DFT results

r2SCAN meta-GGA run on BaAl₂Sn₂(100) slab in I4/mmm, 7.0 Å thick film (remark: doubtful: it includes the strain energy of another functional's geometry) finished: surface formation energy = 0.54 J m⁻²
r²SCAN+rVV10 run on Pt₂AuAg₈(100) slab in C2/m, 21.0 Å thick film (remark: doubtful: it includes the strain energy of another functional's geometry) finished: surface formation energy = 1.90 J m⁻²
DFT-LDA run on RbCl₃(100) slab in P1̄, 22.0 Å thick film (remark: doubtful: it includes the strain energy of another functional's geometry) finished: surface formation energy = 0.11 J m⁻²
vdW-DF3-opt1 run on Ni4Cu4Zn in I4/mmm, (001) surface, 7.1 Å film (remark: doubtful: it includes the strain energy of another functional's geometry) finished: surface formation energy = 2.21 J m⁻²
DFT (PBEsol) run on InGa₄As₅(010) slab in Cm, 8.1 Å thick film finished: surface formation energy = 0.63 J m⁻²
vdW-DF3-opt2 run on HfIr2Zn in Fm-3m, (110) surface, 11.0 Å film (remark: doubtful: it includes the strain energy of another functional's geometry) finished: surface formation energy = 2.33 J m⁻²
DFT (PBEsol) run on HgZn₂Te₃(010) slab in Imm2, 19.7 Å thick film finished: surface formation energy = 0.32 J m⁻²
GAM run on SrPtGa₃(100) slab in Cmcm, 12.6 Å thick film (remark: doubtful: it includes the strain energy of another functional's geometry) finished: surface formation energy = 0.79 J m⁻²
r2SCAN meta-GGA run on CaPtPdGa₂(100) slab in P4/nmm, 6.1 Å thick film finished: surface formation energy = 1.11 J m⁻²
DFT (PBEsol) run on FeCo2Pt5Ni2 in P2/m, (110) surface, 6.9 Å film finished: surface formation energy = 2.45 J m⁻²
HISS run on Pb4SnSe2Te3 in Imm2, (010) surface, 9.5 Å film (remark: doubtful: it includes the strain energy of another functional's geometry) finished: surface formation energy = 0.20 J m⁻²
r2SCAN meta-GGA run on Pd₂Cu₇(101̄0) slab in P3̄1m, 7.8 Å thick film finished: surface formation energy = 1.75 J m⁻²
HSE06 hybrid DFT run on MgZnTe₂(010) slab in Pna2₁, 8.9 Å thick film finished: surface formation energy = 0.26 J m⁻²
HSE06 hybrid DFT run on BaAg₂In₂(100) slab in P4/nmm, 7.2 Å thick film (remark: doubtful: it includes the strain energy of another functional's geometry) finished: surface formation energy = 0.63 J m⁻²
SevenNet-0 (machine-learned potential) run on Y₄Ge₂N(001) slab in I4/mmm, 22.6 Å thick film finished: surface formation energy = 0.56 J m⁻²
PET-MAD-S 1.6 (machine-learned potential) run on Heusler ZrNi₂In(110) slab in Fm3̄m, 4.4 Å thick film finished: surface formation energy = 1.61 J m⁻²